Computed values

m-HfO2, hafnium-site tungsten next to hafnium-site magnesium, charge 0, atom: Mg with 7 O at 2.04 to 2.38 Å, part of the defect | r²SCAN | Mg Bader charge q (ground state): 1.71 e
NbAl3 (space group I4/mmm), Mg on Nb's site | r²SCAN | partial charge on magnesium from Bader analysis: 1.58 e | local magnetic moment on Mg: 0 Bohr magnetons | V_rel: 5.7 Å3 | d_min(Mg-Al): 2.76 Å
HfC (space group Fm-3m), interstitial Mg | r²SCAN | partial charge on magnesium from Bader analysis: 1.54 e | local magnetic moment on Mg: 0 Bohr magnetons | V_rel: 18.1 Å3 | d_min(Mg-C): 2.05 Å | d_min(Mg-Hf): 2.33 Å
single interstitial Mg atom in a-ZrSiO4, q = +2, mean over supercells | r²SCAN (remark: a learned potential made the glass) | QTAIM charge of Mg at the start of migration: 1.77 e | net spin moment at the start of migration: 0.0 Bohr magnetons | nearest-neighbor distance of Mg in the initial state of migration: 1.94 Å | strain energy of the amorphous host at the initial state of the hop: 2.60 eV
Mo3Al (space group Pm-3n), Mg migration by the vacancy mechanism, on Mo's site, paired with a vacancy of Mo | r²SCAN | net atomic charge of Mg from Bader analysis, lowest-energy state: 1.57 e | magnetic moment of Mg in the lowest-energy state: 0 Bohr magnetons | defect relaxation volume in the ground state: -0.5 Å3 | shortest Mg-Al distance in the lowest-energy state: 2.70 Å | shortest Mg-Mo distance in the lowest-energy state: 2.80 Å
rhombohedral LaAlO3 (space group R-3c), Mg on Al's site next to interstitial H, charge 0, atom: Mg with 1 H at 1.88 Å and 6 O at 1.91 to 2.10 Å, part of the defect | r²SCAN | Mg Bader charge q (ground state): 1.65 e
wurtzite AlN (space group P63mc), Mg on Al's site next to S on N's site, charge 0, atom: Mg with 4 N at 1.99 to 2.54 Å and 1 S at 2.34 Å, part of the defect | r²SCAN | Mg Bader charge q (ground state): 1.60 e
clean (100) surface of MgO, surface Mg atom (bonded to 5 O, and to N of the adsorbate; 0.1 Å above the adsorbate-free surface's top heavy atom; Mg-O 2.07 to 2.22 Å, Mg-adsorbate N 2.18 Å; one of 2 alike) beside intact adsorbed W(NtBu)2(NMe2)2, adsorbed at a surface density of 0.57 × 10¹⁴ per cm² | r²SCAN on r²SCAN+rVV10 geometries | ground-state QTAIM charge of Mg: 1.68 e | atoms-in-molecules (AIM) charge on Mg with the core vacancy present and its charge counted: 2.26 e